First-principles data

DD-RSH-CAM gives calcium substituting for titanium (Ca_{Ti}) in rutile TiO₂ (P4₂/mnm) (remark: a further charge may be stable) a highest stable charge of 0.00 e and a lowest stable charge of -2 e.
DFT-HSE06 predicts that a titanium interstitial (Tiᵢ) in tetragonal HfO₂ (P4₂/nmc) (remark: a lower state may be missing; a further charge may be stable; this method missed its lab check) has a highest stable charge of 4 e and a lowest stable charge of 0.00 e.